Computed values

## Ti-Ni compound Ti₃Ni₂ (P4/mmm), (101) face, slab thickness = 8.7 Å
r2SCAN results
remark: doubtful
magnetic moment: 0.30 μB/atom

## MgSnN2 (Pna21), (100) surface, 8.9 Å film
HSE06 results
electron affinity: 4.08 eV

## lanthanum ruthenium rhodium germanide (La₂Ru₃RhGe₄) (P-4m2), neutral Ge vacancy (V_Ge) (next to 1 Ge, 2 Rh and 2 Ru), relative to the pure elements, supercell of 30 atoms
PET-OMat-S (machine-learned potential) results
formation energy: 3.32 eV

## Sr4OCl6 (P63mc), Pb substituting for Sr (10-fold site), 1 in 16
LDA results
remark: doubtful: it includes the strain energy of another functional's geometry
substitution energy: 4.30 eV

## Mg-In-Ga compound MgIn₄Ga₄ (I4/mmm)
PBEsol results
lattice constant a: 9.068 Å
lattice constant c: 4.724 Å
density: 6.518 g/cm³
mean distance to the nearest neighbour: 2.917 Å
shortest distance between two atoms: 2.784 Å

## MgB2GeO6 (R-3), neutral O vacancy, 40-atom cell, from the pure elements
SevenNet-l3i5 (machine-learned potential) results
formation energy: 5.92 eV

## Mg₂Zn₃S₄Se(010) surface (Cm), slab thickness = 7.8 Å
HSE06 results
electron affinity: 3.07 eV

## CdHgOSe (Pca21), (100) surface, 13.4 Å film
HSE06 results
ionization potential: 5.86 eV

## magnesium molybdenum nitride (Mg₃MoN₃) (Cmcm), (001) face, slab thickness = 11.1 Å
PBEsol results
surface energy: 1.01 J/m2

## PdPbF6 (R-3), Cl substituting for F, 1 in 24
r2SCAN results
substitution energy: 1.45 eV

## V (Pm-3n), neutral monovacancy (Vac_V) (12-fold site), relative to the pure elements, supercell of 32 atoms
optPBE-vdW results
remark: doubtful: it includes the strain energy of another functional's geometry
formation energy: 2.28 eV

## Cu-In-Bi compound Cu₄In₃Bi (Pmm2)
HSE06 results
volume: 19.6 Å³/atom

## D022 TiAl₃, substitutional Mn on the Al site (Mn_Al) (site 1 of 2), 1 of 27 replaced
r2SCAN results
substitution energy: 0.85 eV

## uranium iron boride (UFe₃B₂) (P6/mmm), neutral U vacancy (V_U), relative to the pure elements, supercell of 36 atoms
LDA results
remark: doubtful: it includes the strain energy of another functional's geometry
formation energy: 4.40 eV

## Y-Ga compound YGa₃ (R-3m), (0001) face, slab thickness = 9.2 Å
WC results
remark: doubtful: it includes the strain energy of another functional's geometry
surface energy: 1.17 J/m2

## hafnium zirconium iron arsenide (Hf₄Zr₂FeAs₂) (Amm2)
HSE06 results
bulk modulus: 140 GPa